DFT results

Crystal  Symmetry  System  Theory  Average nearest-neighbor distance [angstrom]  Extent of the slab's atomic coordinates along the surface normal [angstrom]  Smallest interatomic separation [angstrom]
SrPd2Al  R-3m  (11-20) surface, 8.7 Å film  r2SCAN  2.671  6.581  2.484
GeSiCSn (010) surface  Pmm2, orthorhombic  5.6 Å film  r2SCAN  2.188  4.703  1.945
Ca2AgCu2 (100) surface  C2/c, monoclinic  14.2 Å film  r2SCAN  2.686  12.44  2.469
Fe2Pd3Ni (100) surface  C2/m, monoclinic  3.9 Å film  PBEsol  2.450  2.746  2.413